aminated monoclinic HfO2(001) surface carrying 3.8 μ-NH2 and 3.8 μ-OH groups per nm², etch step *Hf + *OH + HF(g) + H2O(g) → *Hf-F + H2O(g) + H2O(g) (HF turning OH into H2O, with H2O as the proton's relay), 1.06 nm² supercell
functional: HSE06-D3(BJ)//r2SCAN+rVV10
remark: not checked against measurements; the surface is metastable, as it has a lower form
E_ads of both molecules together before reaction (negative if bound): -1.04 eV

amorphous SiO2 terminated with free OH groups at 1.4 per nm², etch step (*O)3Si(OH) + HF(g) + H2O(g) → (*O)3SiF + H2O(g) + H2O(g) (HF replacing OH, with H2O as the proton's relay), initial d(Si-O) = 1.62, 1.64, 1.64, 1.66 Å at the reacting Si, 1.62 Å bond broken, cell area 1.45 nm²
functional: r2SCAN+rVV10
remark: not checked against measurements; a lower adsorbed state, with the proton already passed, may exist; one patch of a glass that a learned potential made; one site of one small amorphous model; the surface is metastable, as it has a lower form
energy of co-adsorption of both molecules prior to reaction (exothermic negative): -1.23 eV

mono-H-terminated Si(100)-(2×1) (one H bonded to each dimer atom), etch step (*Si)2(*SiH)Si(OH) + H2O(g) + H2O(g) → (*Si)(*SiH)Si(OH)2 + *SiH + H2O(g) (H2O breaking the Si-Si back bond, with a second H2O as the proton's relay), 1.18 nm² supercell
functional: ωB97M-V//r2SCAN+rVV10
remark: not checked against measurements
E_ads of both molecules together before reaction (negative if bound): -0.93 eV
energy of reaction between the separated reactants and the separated products: -0.41 eV
reaction energy from the separated reactants to the separated products, at the best site found: -0.46 eV
reaction energy from the separated reactants to the adsorbed products, before desorption: -0.83 eV
E_des(product): 0.42 eV

(2×1)-reconstructed Ge(100) surface with each dimer atom capped by a single H, etch step (*Ge)GeF3 + HF(g) + HF(g) → *GeH + GeF4(g) + HF(g) (HF breaking the last Ge-Ge back bond, with a second HF as the proton's relay; once the site has reacted with 2 HF), cell area 1.28 nm²
functional: HSE06-D3(BJ)//r2SCAN+rVV10
remark: not checked against measurements
energy of co-adsorption of both molecules prior to reaction (exothermic negative): -0.66 eV
reaction energy from separated reactants to separated products at the most favorable site found: 0.53 eV

rutile-type TiO2(110) fluorinated to 5.2 terminal F and 5.2 bridging F per square nanometer, etch step *TiF + *O + HF(g) + HF(g) → *TiF-F + *O-H + HF(g) (HF splitting its H-F bond over TiF and O, with a second HF as the proton's relay), 1.15 nm² supercell
functional: r2SCAN+rVV10
remark: not checked against measurements; sensitive to the slab's thickness; the surface is metastable, as it has a lower form
E_ads of both molecules together before reaction (negative if bound): -0.74 eV
energy of reaction between the separated reactants and the separated products: 0.62 eV
reaction energy from the separated reactants to the adsorbed products, before desorption: 0.21 eV

Si0.5Ge0.5(100)(2×1) with one H per dimer atom, etch step (*Ge)2GeF2 + HF(g) + H2O(g) → (*Ge)GeF3 + *GeH + H2O(g) (HF breaking the Ge-Ge back bond, with H2O as the proton's relay; once the site has reacted with 1 HF), 1.22 nm² supercell
functional: ωB97M-V//r2SCAN+rVV10
remark: not checked against measurements; one random arrangement of the alloy
E_ads of both molecules together before reaction (negative if bound): -0.98 eV
energy of reaction between the separated reactants and the separated products: -0.11 eV
reaction energy from the separated reactants to the adsorbed products, before desorption: -0.49 eV
E_des(product): 0.38 eV

a-Si2N2O (1.7 NH2 nm⁻², 3.4 OH nm⁻², 3.4 NH nm⁻²), etch step (*NH)(*O)SiF2 + HF(g) + H2O(g) → (*O)SiF3···*NH2 + H2O(g) (HF adding across the Si-N back bond, with H2O as the proton's relay; once the site has reacted with 1 HF), before the step, the reacting Si has bonded neighbors F at 1.58 and 1.60 Å, O at 1.62 Å and N at 1.68 Å, simulation cell area 1.18 nm²
functional: rev-vdW-DF2//r2SCAN+rVV10
remark: not checked against measurements; one patch of a glass that a learned potential made; one site of one small amorphous model; the surface is metastable, as it has a lower form
energy of co-adsorption of both molecules prior to reaction (exothermic negative): -1.23 eV

amorphous Al2O3 with 7.2 OH per nm², etch step *Al + *OH + HF(g) + HF(g) → *Al-F + HF(g) + H2O(g) (HF turning OH into H2O, with a second HF as the proton's relay), 1.11 nm² cell
functional: rev-vdW-DF2//r2SCAN+rVV10
remark: not checked against measurements; one patch of a glass that a learned potential made; other bonds change too; the surface is metastable, as it has a lower form
E_ads of both molecules together before reaction (negative if bound): -1.57 eV

amorphous Si3N4 with 4.3 NH2 and 4.3 NH per nm², etch step (*N)3Si(NH2) + HF(g) + H2O(g) → (*N)2SiF(NH2) + *NH + H2O(g) (HF breaking the Si-N back bond, with H2O as the proton's relay), at the Si that starts bonded to N at 1.73, N at 1.73, N at 1.79 and N at 1.79 Å, whose 1.79 Å bond breaks, 1.16 nm² cell
functional: RPBE//r2SCAN+rVV10
remark: not checked against measurements; one patch of a glass that a learned potential made; one site of one small amorphous model; the surface is metastable, as it has a lower form
energy of co-adsorption of both molecules prior to reaction (exothermic negative): -1.02 eV
reaction energy from separated reactants to separated products at the most favorable site found: -1.66 eV

4H-SiC(0001), with one H on each top Si atom, etch step (*C)2SiF2 + HF(g) + H2O(g) → (*C)SiF3 + *CH + H2O(g) (HF breaking the Si-C back bond, with H2O as the proton's relay; once the site has reacted with 1 HF), 0.98 nm² cell
functional: rev-vdW-DF2//r2SCAN+rVV10
remark: not checked against measurements; on the hexagonally stacked one of this polytype's two terraces
energy of co-adsorption of both molecules prior to reaction (exothermic negative): -0.71 eV

GaAs(110), with one OH on each top Ga and one H on each top As, etch step *Ga + *OH + HF(g) + H2O(g) → *Ga-F + H2O(g) + H2O(g) (HF turning OH into H2O, with H2O as the proton's relay), 1.35 nm² supercell
functional: ωB97M-V//r2SCAN+rVV10
remark: not checked against measurements; the surface is metastable, as it has a lower form
E_ads of both molecules together before reaction (negative if bound): -1.23 eV
energy of reaction between the separated reactants and the separated products: -0.07 eV
reaction energy from the separated reactants to the separated products, at the best site found: -0.37 eV
reaction energy from the separated reactants to the adsorbed products, before desorption: -1.49 eV